crystal, symmetry, case, functional, remark, result
Ta5Pd2, I4/mmm, -, PBEsol+SOC, -, density of states within about 0.2 eV of the Fermi level 0.865 states/eV per atom
CeFeGe3, I4mm, +1% uniaxial strain along [001], r²SCAN, -, mean transverse strain -0.243 %
K4NiSb2S8, P-1, -, HSE06, -, volume 30 Å³ per atom
Pd3InSnBi, R3, -, MACE-MPA-0 (machine-learned potential), -, lowest optical phonon at the zone centre (negative if imaginary) 35.73 cm⁻¹
MgNbIrZn, F-43m, -, HSE06, -, formation energy -0.4 eV per atom
AuZn2Ga, P4/mmm, -, HSE06, -, theoretical band gap 0.0 eV
HfZr5In3N3, Cm, -, r²SCAN, -, density 8.133 g/cm³; mean distance to the nearest neighbour 2.471 Å; lattice constant a 5.671 Å; lattice constant b 9.817 Å; lattice constant c 7.725 Å; β of the conventional cell 104.2 °
Na2InPS4, I-42m, -, PBEsol, without LO-TO splitting, highest zone-center phonon frequency 521 cm⁻¹
33R-SiC, -, "biaxial ε_∥ = -1%, (11-20) plane", PBEsol, -, "energy relative to the unstrained cell 3.574 meV/atom; mean in-plane stress, positive in tension -5.603 GPa"
BaLuCu2Ge2, P-3m1, -, HSE06, -, theoretical band gap 0.0 eV
MnAl5, P-62m, +1.5% biaxial strain in the (0001) plane, PET-OMat-S (machine-learned potential), without LO-TO splitting, highest zone-center phonon frequency 400 cm⁻¹
ordered Ga0.2In0.8As0.6Sb0.4, R3m, -, optB88-vdW, doubtful: it includes the strain energy of another functional's geometry, formation energy -0.2 eV per atom
TiRuAuSn, I-4m2, -, PBEsol, -, elastic Debye temperature 257.0 K
CaAg2In, Fm-3m, at 6 GPa, PBEsol, -, lowest optical phonon at the zone centre (negative if imaginary) 88.46 cm⁻¹
Rb2LiMoF6, Fm-3m, -, MS0, -, largest spin moment on one atom 2.564 μB
LaN, I-43m, on the lattice of LaO, r2SCAN+D4, -, theoretical smallest direct gap 0.769 eV
HfMoS3Te, P3m1, "biaxial ε_∥ = -0.8%, (0001) plane", HSE06, -, density of states within about 0.2 eV of the Fermi level 0.220 states/eV per atom
NbRhPtPd, I-4m2, lattice parameters set to NbRhPtCu values, LDA, -, density of states within about 0.2 eV of the Fermi level 0.643 states/eV per atom; mean Fermi velocity 3.769 10⁵ m/s
Ba2TaSnO6, P4/mmm, -, r2SCAN-L, -, volume 15 Å³ per atom
InWO4, Cmmm, -, PBEsol, -, density of states within about 0.2 eV of the Fermi level 0.216 states/eV per atom; shear modulus (Hill average) 79.39 GPa; Young's modulus (Hill average) 210.3 GPa; Poisson's ratio (Hill average) 0.325; longitudinal speed of sound in a polycrystal 6.069 km/s; transverse speed of sound in a polycrystal 3.093 km/s
CoNiZnSi, F-43m, -, MVS, -, density of states within about 0.2 eV of the Fermi level 0.430 states/eV per atom; mean Fermi velocity 4.953 10⁵ m/s; spin polarisation near the Fermi level -22.20 %; largest spin moment on one atom 0.964 μB
ordered In0.5AlGa0.5PBi, Amm2, -, PBEsol, -, bulk modulus 55 GPa
Na3LuF6, R3, -, r2SCAN+SOC, -, volume 14 Å³ per atom
Ba3CoO6, C2/m, on the lattice of Ba3IrO6, r²SCAN, -, theoretical band gap 0.0 eV
Ti3Ag, Pm-3n, "biaxial ε_∥ = -3%, (001) plane", r²SCAN, -, "density of states within about 0.2 eV of the Fermi level 1.105 states/eV per atom; energy relative to the unstrained cell 25.60 meV/atom; mean in-plane stress, positive in tension -8.612 GPa"
HgGaAlTeS2Se, P1, -, SevenNet-l3i5+D3(BJ) (machine-learned potential), -, bulk modulus 38 GPa
MgAg4Sn, F-43m, -, OFR2, -, volume 19 Å³ per atom
Ba2AgAs, Fm-3m, -, PET-MAD-S 1.6 (machine-learned potential), -, lowest optical phonon at the zone centre (negative if imaginary) 71.18 cm⁻¹
YZr2N3, I4/mmm, "biaxial ε_∥ = -0.5%, (001) plane", PBEsol, -, theoretical band gap 0.0 eV
HgScAu2Si2, P-6m2, -, r²SCAN, -, formation energy -0.3 eV per atom
In2GaP2Sb, Cm, -, r²SCAN, doubtful: the gap is so narrow that the bands may be inverted, hole mass (harmonic mean over directions) 0.090 m_e
MgCuZn2Se4, I-42m, lattice parameters set to MgAgZn2Se4 values, r²SCAN, -, mean distance to the nearest neighbour 2.487 Å; mean distance from the Cu site to its 4 nearest neighbours 2.457 Å